Calculated properties

r²SCAN+rVV10 gives the etch step *MgBr + HBr(g) → *MgBr-Br + H (on 1 O) (HBr splitting its H-Br bond; once the site has reacted with 1 HBr) on bare MgO(100) (1.41 nm² cell) (remark: not checked against measurements) an initial-state adsorption energy E_ad (negative for binding) of -0.72 eV.
r²SCAN+rVV10 gives the reaction Si-H* + SiMe3(NEt2) → Si-SiMe3* + HNEt2 (ligand exchange on a hydrogen-ended surface) on H-terminated Si(100)-(2×1) with one H per dimer atom (1.18 nm² cell) (remark: not checked against measurements) a pre-reaction adsorption energy, negative when bound of -0.55 eV, an E(separated products) − E(separated reactants) of 0.05 eV, a reaction energy from separated reactants to adsorbed products, before desorption of -0.27 eV and a product desorption energy of 0.32 eV.
ωB97M-V//r²SCAN+rVV10 with a CCSD(T) cluster correction gives the reaction PH3(g) + H* → PH2* + H2(g) (exchange with a surface group; the two bonds swap partners) at a surface Ge atom next to Ge on H-covered Si(001)-2×1 (2.36 nm² cell) (remark: not checked against measurements) a pre-reaction adsorption energy, negative when bound of -0.27 eV, an E(separated products) − E(separated reactants) of -0.29 eV, a reaction energy from separated reactants to adsorbed products, before desorption of -0.33 eV and a product desorption energy of 0.05 eV.
ωB97M-V//r²SCAN+rVV10 with a CCSD(T) cluster correction predicts that the ligand transfer F* + HCl → Cl* + HF, which hands Cl to a top Si atom (originally bonded to 3 O and 1 F) on amorphous SiO2 with 4.1 F/nm² (1.45 nm² cell) (remark: not checked against measurements; one patch of a glass that a learned potential made) has a binding energy of the reactant on the surface before reaction (negative if bound) of -0.27 eV, an energy of reaction between the separated reactants and the separated products of 0.59 eV, a reaction energy from the separated reactants to the adsorbed products, before desorption of 0.31 eV and an E_des of the gaseous product of 0.29 eV.
r²SCAN+rVV10 predicts that the etch step F2(g) → F (on a further H) + F (on a further N), with the surface's N-H parted, which frees HF (the first reaction of F2 near the Si-N back bond of (*N)3SiF) on a-Si3N4 (4.3 F nm⁻², 4.3 NH nm⁻²) (at a site with one N that starts bonded to Si at 1.74, Si at 1.77 and Si at 1.79 Å, 1.16 nm² cell) (remark: not checked against measurements; one patch of a glass that a learned potential made; one site of one small amorphous model; the surface is metastable, as it has a lower form) has an initial-state adsorption energy E_ad (negative for binding) of -0.31 eV.
r²SCAN+rVV10 gives the reaction Si2H6(g) → SiH3* + SiH3* (dissociative adsorption; the two halves go to facing atoms of two dimer rows) at whichever two nearby dimer atoms give the lowest path (bare Ge and bare Ge) on clean Ge(001)-2×1, strained by +1.5% in its plane (2.64 nm² cell) (remark: not checked against measurements) a pre-reaction adsorption energy, negative when bound of -0.55 eV and a reaction energy at the most stable site found, from separated reactants to product of -1.98 eV.
HSE06-D3(BJ)//r²SCAN+rVV10 gives the reaction SiCl4(g) → SiCl3* + Cl* (dissociative adsorption; SiCl3 goes to the C atom and Cl to the Si atom) at an atom of a step's edge and the lower terrace's nearest (bare C and bare Si) on stepped (0001) surface of 4H-SiC (bilayer step height), all other surface sites capped by H (2.62 nm² cell) (remark: not checked against measurements) a pre-reaction adsorption energy, negative when bound of -0.53 eV and a ΔE_rxn from the separated reactants to the product of -2.82 eV.
rev-vdW-DF2//r²SCAN+rVV10 predicts that the reaction N-H* + AlEt3 → N-AlEt2* + C2H6 (first ligand exchange) on AlN(10-10) with NH2 on every surface Al and H on every surface N, one per atom (0.93 nm² cell) (remark: not checked against measurements) has a pre-reaction adsorption energy, negative when bound of -1.39 eV, an E(separated products) − E(separated reactants) of -2.05 eV, an energy of the separated products relative to the separated reactants, at the best site found of -2.42 eV, a reaction energy from separated reactants to adsorbed products, before desorption of -2.33 eV and a product desorption energy of 0.29 eV.